Calculated properties

crystal; symmetry; case; method; net Bader charge on Zn in the ground state [e]; Zn Bader charge variation ΔQ with respect to the perfect lattice [e]
wurtzite ZnO; P63mc; Os on Zn's site, charge +2, atom: Zn with 3 O at 1.90 Å, 5.3 Å from the defect; r2SCAN; 1.23; -0.04